compound  space group  theory  remark  result
Hg₄Cd₂SeTe₅  Cm  Stillinger-Weber (force field)  -  shear modulus (Hill average) 17.03 GPa; Young's modulus (Hill average) 45.25 GPa; Poisson's ratio (Hill average) 0.328; longitudinal speed of sound in a polycrystal 3.007 km/s; transverse speed of sound in a polycrystal 1.520 km/s; elastic Debye temperature 158.6 K
ScInAl2N4  C2/m  PET-OMat-S (machine-learned potential)  -  shear modulus (Hill average) 132.1 GPa; Young's modulus (Hill average) 324.6 GPa; Poisson's ratio (Hill average) 0.228; longitudinal speed of sound in a polycrystal 8.314 km/s; transverse speed of sound in a polycrystal 4.933 km/s; elastic Debye temperature 747.2 K
CoPt₃  P4/mmm  PET-OMat-S (machine-learned potential)  -  shear modulus (Hill average) 79.13 GPa; Young's modulus (Hill average) 210.1 GPa; elastic constant C11 374.5 GPa; elastic constant C12 102.1 GPa; elastic constant C13 153.8 GPa; elastic constant C33 263.9 GPa
LaNiO6Br  P312  CHGNet 0.3.0 (machine-learned potential)  not the ground state  shear modulus (Hill average) 31.81 GPa; Young's modulus (Hill average) 88.17 GPa; elastic constant C11 184.2 GPa; elastic constant C12 116.9 GPa; elastic constant C13 101.3 GPa; elastic constant C33 158.2 GPa
CoPt₂Cu₂  P3̄m1  MACE-MPA-0 (machine-learned potential)  -  shear modulus (Hill average) 76.31 GPa; Young's modulus (Hill average) 202.5 GPa; elastic constant C11 329.3 GPa; elastic constant C12 160.5 GPa; elastic constant C13 120.7 GPa; elastic constant C33 299.4 GPa
Rh₂Au  P3̄m1  PET-OMat-S (machine-learned potential)  -  shear modulus (Hill average) 71.00 GPa; Young's modulus (Hill average) 189.4 GPa; elastic constant C11 312.6 GPa; elastic constant C12 145.3 GPa; elastic constant C13 129.8 GPa; elastic constant C33 278.7 GPa
Ge₃Si₂C  P3m1  PET-OMAD-S (machine-learned potential)  -  shear modulus (Hill average) 52.07 GPa; Young's modulus (Hill average) 131.1 GPa; elastic constant C11 153.8 GPa; elastic constant C12 56.36 GPa; elastic constant C13 46.06 GPa; elastic constant C33 218.1 GPa
Pb₅S₄Se  I4/m  PET-OMat-S (machine-learned potential)  -  shear modulus (Hill average) 25.08 GPa; Young's modulus (Hill average) 64.25 GPa; elastic constant C11 104.9 GPa; elastic constant C12 27.95 GPa; elastic constant C13 14.12 GPa; elastic constant C33 118.3 GPa